Q: What does r²SCAN+U give for double perovskite Ba2MnMoO6?
A: The E(trial's own order) − E(lowest order found, collinear or not) is 0.0 meV per magnetic atom, the noncollinear stabilization energy with the crystal structure held fixed is 0.0 meV per magnetic atom, the stabilisation energy of non-collinear magnetic order with respect to the lowest-energy collinear order is 0.0 meV per magnetic atom, the noncoplanar stabilization energy relative to the most stable coplanar or collinear spin configuration is 0.0 meV per magnetic atom, the energy of the FM state above the lowest magnetic order (collinear or noncollinear) is 12 meV per magnetic atom and the magnetisation with non-collinear order allowed is 0.00 T.

Q: What does r²SCAN+U give for Ag3FeSc3RhO9 (space group #156)?
A: The E(trial's own order) − E(lowest order found, collinear or not) is 20.9 meV per magnetic atom, the noncollinear stabilization energy with the crystal structure held fixed is 23.2 meV per magnetic atom, the stabilisation energy of non-collinear magnetic order with respect to the lowest-energy collinear order is 20.2 meV per magnetic atom and the energy of the FM state above the lowest magnetic order (collinear or noncollinear) is 289 meV per magnetic atom.

Task: estimate the r2SCAN result for CdMn3S4 (space group #31).
Answer: E(trial's own order) − E(lowest order found, collinear or not) 13.9 meV per magnetic atom, noncollinear stabilization energy with the crystal structure held fixed 11.5 meV per magnetic atom, ∠(S_i, S_j) for the closest spins that are neither parallel nor antiparallel 122 degrees, stabilisation energy of non-collinear magnetic order with respect to the lowest-energy collinear order 10.5 meV per magnetic atom, noncoplanar stabilization energy relative to the most stable coplanar or collinear spin configuration 0.0 meV per magnetic atom and energy of the FM state above the lowest magnetic order (collinear or noncollinear) 135 meV per magnetic atom

Task: estimate the r²SCAN+U result for Zn3FeInO6 (space group #160).
Answer: E(trial's own order) − E(lowest order found, collinear or not) 15.9 meV per magnetic atom, noncollinear stabilization energy with the crystal structure held fixed 19.0 meV per magnetic atom, ∠(S_i, S_j) for the closest spins that are neither parallel nor antiparallel 120 degrees, stabilisation energy of non-collinear magnetic order with respect to the lowest-energy collinear order 15.9 meV per magnetic atom, noncoplanar stabilization energy relative to the most stable coplanar or collinear spin configuration 0.0 meV per magnetic atom and energy of the FM state above the lowest magnetic order (collinear or noncollinear) 226 meV per magnetic atom

Q: What does r²SCAN+U give for Li2MgMn3O8 (space group #166)?
A: The E(trial's own order) − E(lowest order found, collinear or not) is 0.0 meV per magnetic atom, the noncollinear stabilization energy with the crystal structure held fixed is 0.0 meV per magnetic atom, the stabilisation energy of non-collinear magnetic order with respect to the lowest-energy collinear order is 0.0 meV per magnetic atom, the noncoplanar stabilization energy relative to the most stable coplanar or collinear spin configuration is 0.0 meV per magnetic atom, the energy of the FM state above the lowest magnetic order (collinear or noncollinear) is 0.0 meV per magnetic atom and the magnetisation with non-collinear order allowed is 0.00 T.

Q: What does r²SCAN+U give for ZnFe2O4 (space group R-3m)?
A: The E(trial's own order) − E(lowest order found, collinear or not) is 15.2 meV per magnetic atom, the noncollinear stabilization energy with the crystal structure held fixed is 17.4 meV per magnetic atom, the ∠(S_i, S_j) for the closest spins that are neither parallel nor antiparallel is 120 degrees, the stabilisation energy of non-collinear magnetic order with respect to the lowest-energy collinear order is 15.2 meV per magnetic atom, the noncoplanar stabilization energy relative to the most stable coplanar or collinear spin configuration is 0.0 meV per magnetic atom and the energy of the FM state above the lowest magnetic order (collinear or noncollinear) is 188 meV per magnetic atom.

Task: estimate the r2SCAN result for Sr2Mn5Sb4F2 (space group P-4m2).
Answer: E(trial's own order) − E(lowest order found, collinear or not) 4.3 meV per magnetic atom, noncollinear stabilization energy with the crystal structure held fixed 4.0 meV per magnetic atom, ∠(S_i, S_j) for the closest spins that are neither parallel nor antiparallel 167 degrees, stabilisation energy of non-collinear magnetic order with respect to the lowest-energy collinear order 4.3 meV per magnetic atom, noncoplanar stabilization energy relative to the most stable coplanar or collinear spin configuration 0.0 meV per magnetic atom and energy of the FM state above the lowest magnetic order (collinear or noncollinear) 308 meV per magnetic atom

Task: estimate the r²SCAN+U result for ZnMn3O4 (space group #215).
Answer: E(trial's own order) − E(lowest order found, collinear or not) 12.8 meV per magnetic atom, noncollinear stabilization energy with the crystal structure held fixed 15.6 meV per magnetic atom, ∠(S_i, S_j) for the closest spins that are neither parallel nor antiparallel 120 degrees, stabilisation energy of non-collinear magnetic order with respect to the lowest-energy collinear order 12.8 meV per magnetic atom, noncoplanar stabilization energy relative to the most stable coplanar or collinear spin configuration 0.0 meV per magnetic atom and energy of the FM state above the lowest magnetic order (collinear or noncollinear) 143 meV per magnetic atom

Q: What does r2SCAN give for TlMnRhSe3 (space group #63)?
A: The E(trial's own order) − E(lowest order found, collinear or not) is 0.0 meV per magnetic atom, the noncollinear stabilization energy with the crystal structure held fixed is 0.0 meV per magnetic atom, the stabilisation energy of non-collinear magnetic order with respect to the lowest-energy collinear order is 0.0 meV per magnetic atom, the noncoplanar stabilization energy relative to the most stable coplanar or collinear spin configuration is 0.0 meV per magnetic atom, the energy of the FM state above the lowest magnetic order (collinear or noncollinear) is 99 meV per magnetic atom and the magnetisation with non-collinear order allowed is 0.00 T.

Task: estimate the r2SCAN result for CuInCr4S8 (space group #216).
Answer: E(trial's own order) − E(lowest order found, collinear or not) 0.0 meV per magnetic atom, noncollinear stabilization energy with the crystal structure held fixed 0.0 meV per magnetic atom, stabilisation energy of non-collinear magnetic order with respect to the lowest-energy collinear order 0.0 meV per magnetic atom, noncoplanar stabilization energy relative to the most stable coplanar or collinear spin configuration 0.0 meV per magnetic atom, energy of the FM state above the lowest magnetic order (collinear or noncollinear) 4 meV per magnetic atom and magnetisation with non-collinear order allowed 0.00 T

Q: What does r2SCAN give for NaMnInS3 (space group #63)?
A: The E(trial's own order) − E(lowest order found, collinear or not) is 0.0 meV per magnetic atom, the noncollinear stabilization energy with the crystal structure held fixed is 0.0 meV per magnetic atom, the stabilisation energy of non-collinear magnetic order with respect to the lowest-energy collinear order is 0.0 meV per magnetic atom, the noncoplanar stabilization energy relative to the most stable coplanar or collinear spin configuration is 0.0 meV per magnetic atom, the energy of the FM state above the lowest magnetic order (collinear or noncollinear) is 108 meV per magnetic atom and the magnetisation with non-collinear order allowed is 0.00 T.

Q: What does r²SCAN+U give for MnFe2O4 (space group #122)?
A: The E(trial's own order) − E(lowest order found, collinear or not) is 10.6 meV per magnetic atom, the noncollinear stabilization energy with the crystal structure held fixed is 12.7 meV per magnetic atom, the ∠(S_i, S_j) for the closest spins that are neither parallel nor antiparallel is 145 degrees, the stabilisation energy of non-collinear magnetic order with respect to the lowest-energy collinear order is 10.6 meV per magnetic atom, the noncoplanar stabilization energy relative to the most stable coplanar or collinear spin configuration is 0.0 meV per magnetic atom and the energy of the FM state above the lowest magnetic order (collinear or noncollinear) is 268 meV per magnetic atom.

Task: estimate the r2SCAN result for NaCo2InS4 (space group #164).
Answer: E(trial's own order) − E(lowest order found, collinear or not) 3.5 meV per magnetic atom, noncollinear stabilization energy with the crystal structure held fixed 3.3 meV per magnetic atom, ∠(S_i, S_j) for the closest spins that are neither parallel nor antiparallel 120 degrees, stabilisation energy of non-collinear magnetic order with respect to the lowest-energy collinear order 2.8 meV per magnetic atom, noncoplanar stabilization energy relative to the most stable coplanar or collinear spin configuration 0.0 meV per magnetic atom and energy of the FM state above the lowest magnetic order (collinear or noncollinear) 118 meV per magnetic atom

Q: What does r²SCAN+U+rVV10 give for CsMnI3 (space group P63/mmc)?
A: The E(trial's own order) − E(lowest order found, collinear or not) is 0.0 meV per magnetic atom, the noncollinear stabilization energy with the crystal structure held fixed is 0.0 meV per magnetic atom, the stabilisation energy of non-collinear magnetic order with respect to the lowest-energy collinear order is 0.0 meV per magnetic atom, the noncoplanar stabilization energy relative to the most stable coplanar or collinear spin configuration is 0.0 meV per magnetic atom, the energy of the FM state above the lowest magnetic order (collinear or noncollinear) is 23 meV per magnetic atom and the magnetisation with non-collinear order allowed is 0.00 T.